Computed values

Task: estimate the HSE result for HgHfF6 [R-3].
Answer: minimum optical phonon frequency ω_min at the Γ point (imaginary modes negative) 15.39 cm⁻¹

Q: What does OFR2 give for CN₂NbV₂ [Amm2]?
A: The density of states within about 0.2 eV of the Fermi energy is 0.593 states/eV per atom.

Q: What does AM05 give for magnesium cyanamide [C2/m]?
A: The calculated bandgap is 3.7 eV.

Q: What does r²SCAN give for FeHfInIr [F4̄3m] ((110)-plane biaxial strain: +1.2%)?
A: The cell volume per atom is 16 A^3/atom.